Formula; Symmetry; Case; Theory; Remark; Result; experiment
KLaHf2O6; I-42m, No. 121; uniaxial strain ε = +3% along [001]; r2SCAN+D3(BJ); -; atomic volume 13.7 Å³ per atom; -
MgZnO2; P3m1, No. 156; -; GGA-PBE; -; CBM effective mass 0.25 m_e; -
Zn2SeTe; Pmn21, No. 31; -; GGA-PBE; -; "calculated density 5.325 g/cm^3; mean NN distance 2.527 angstrom"; -
Na2KS3; Amm2, No. 38; uniaxially strained by +2.25% along [100], zero transverse strain; HSE06@PBE; -; calculated band gap Eg 2.18 eV; -
Ga5AlP6; P3m1, No. 156; uniaxial strain ε = +1% along [1-100]; GGA-PBE; -; CBM effective mass 0.17 m_e; -
Cd2Zn3S4Se; R3m, No. 160; -; revPBE+D3(BJ); doubtful: it includes the strain energy of another functional's geometry; ΔEf -0.74 eV per atom; -
TaSi3C4; Cm; +1.5% biaxial strain in the (100) plane, other dimensions held; PET-OMat-S (machine-learned potential); -; "E_strained − E_unstrained 6.263 meV atom⁻¹; mean in-plane stress σ∥ (positive = tensile) 6.045 GPa"; -
CsScCl4; P42/nmc, No. 137; -; PET-OMat-S+D3(BJ) (machine-learned potential); -; atomic volume 37.1 Å³ per atom; -
NbW4GeSi9; I4mm; -; LDA; -; density of electronic states g(E) within roughly 0.4 eV on either side of the Fermi level 0.209 states/eV per atom; -
BaPbF4; R-3m; on the lattice of SrPbF4; GGA-PBE; without LO-TO splitting; highest Γ-point phonon frequency 321 cm⁻¹; -
TiSiC2; P3m1, No. 156; pressurized to 6 GPa; GLLB-SC; -; harmonic mean of the directional hole effective masses 0.691 m_e; -
Fe3PtNi8; Pmmm, No. 47; (001) biaxial strain, ε = -1.5%; GGA-PBEsol; -; "density of electronic states g(E) within roughly 0.4 eV on either side of the Fermi level 0.912 states/eV per atom; spin polarization around the Fermi energy -54.82 %; largest local magnetic moment (spin contribution) 2.853 μ_B; E_strained − E_unstrained 4.690 meV atom⁻¹; mean in-plane stress σ∥ (positive = tensile) -4.580 GPa"; -
TaGe2; P6222; +1% uniaxial strain along [0001]; r²SCAN; -; "lattice parameter along the a axis 4.963 angstrom; c lattice constant 6.810 angstrom; calculated density 11.19 g/cm^3; mean NN distance 2.678 angstrom; distance from germanium to the closest atom in its first coordination shell 2.671 angstrom; longest Ge–X distance (X = first-shell neighbor) 2.891 angstrom"; unstrained TaGe2 (CrSi2 type, P6222): a = 4.958, c = 6.751 Å, density = 11.392 g/cm³ (X-ray density)
Ge2Ga2Se5; P-3m1, No. 164; -; LDA; -; atomic volume 20.8 Å³ per atom; -
CuCo; P-6m2; -; WC; doubtful: it includes the strain energy of another functional's geometry; ΔEf 0.18 eV per atom; -
Ca4GeN4; P21/c; -; r²SCAN; -; atomic volume 15.4 Å³ per atom; -